Calculated properties

Task: estimate the DFT-PBE result for a nanosheet of GaInSeTe (remark: doubtful).
Answer: ionization energy 5.34 eV